Simulation summary

amorphous SnGaInO$_x$ (Sn:Ga:In = 43:36:21)
functional: r²SCAN+rVV10
remark: a learned potential made the glass
mass density (ρ): 6.222 g cm⁻³
Young's modulus of elasticity: 115 GPa
average cation coordination: 5.37
bond length averaged over all bonds: 2.034 Å
per-atom formation energy: -1.83 eV/atom

amorphous Se$_{0.75}$Si$_{0.2}$Ge$_{0.05}$
functional: a learned potential
mass density (ρ): 3.410 g cm⁻³
number density: 29.99 atoms/nm³
mean coordination number: 2.501

amorphous In$_{0.49}$Si$_{0.25}$Sn$_{0.19}$Ga$_{0.07}$O$_{1.72}$
functional: r²SCAN with HSE06's shift
remark: a learned potential made the glass
computed Tauc gap energy E$_T$: 2.89 eV
n (λ = 633 nm): 1.925

amorphous Sn$_{0.49}$In$_{0.29}$Al$_{0.22}$O$_{1.75}$
functional: r²SCAN+rVV10
remark: a learned potential made the glass
mass density (ρ): 6.100 g cm⁻³
Young's modulus of elasticity: 127 GPa
average cation coordination: 5.55
bond length averaged over all bonds: 2.048 Å
per-atom formation energy: -2.05 eV/atom

amorphous Se$_{0.8}$Ga$_{0.13}$Si$_{0.07}$
functional: r²SCAN+D3
remark: a learned potential made the glass
ΔE$_{form}$: -0.210 eV/atom

amorphous Hf$_{0.57}$Al$_{0.31}$Ti$_{0.06}$Zr$_{0.06}$O$_{1.84}$
functional: DFT (r2SCAN)
remark: a learned potential made the glass
static relative permittivity ε$_r$: 16.9

amorphous lanthanum scandium hafnium oxynitride (La$_{0.39}$Sc$_{0.34}$Hf$_{0.27}$O$_{0.654}$N$_{0.654}$)
functional: r²SCAN with HSE06's shift
remark: a learned potential made the glass
computed Tauc gap energy E$_T$: 3.08 eV
n (λ = 633 nm): 2.444

amorphous Zr$_{0.88}$Ti$_{0.12}$O$_x$
functional: DFT (r2SCAN)
remark: a learned potential made the glass
static relative permittivity ε$_r$: 24.3